First-principles data

HSE06 ΔSCF on r²SCAN geometries predicts that Li on the Zn site next to Sn on the In site (LiZn–SnIn) in IGZO (P2/m, No. 10) (Ga and Zn ordered in rows, charge 0, on the In site with 6 O at 2.17 to 2.23 Å, atom: O with 1 Li at 2.00 Å, 1 Sn at 2.05 Å and 2 In at 2.16 to 2.18 Å, 2.0 Å from the defect) (remark: such values missed their lab check) has an O 1s XPS chemical shift vs. the equivalent site in the defect-free crystal of 0.05 eV and an O 1s BE shift referenced to the mean over O sites in the pristine host of -0.19 eV.